Simulation summary

| compound | space group | case | theory | remark | result |
|---|---|---|---|---|---|
| SrRh2Al2 | P4/nmm | - | PET-OMat-S (machine-learned potential) | without LO-TO splitting | highest-frequency Γ mode without LO–TO splitting 327 cm-1 |
| GeTi3 | Pm-3n | neutral Ti-on-Ge antisite defect, 32-atom cell | OFR2 | - | density of states N(E) averaged over approximately E_F ± 0.4 eV 1.325 states/eV per atom |